DFT results

With r²SCAN, we obtain for interstitial Ni in monoclinic HfO2 (P21/c) (charge 0, atom: Ni with 4 O at 1.87 to 2.31 Å and 5 Hf at 2.59 to 2.75 Å, part of the defect) a ground-state Bader charge of Ni of 0.27 e.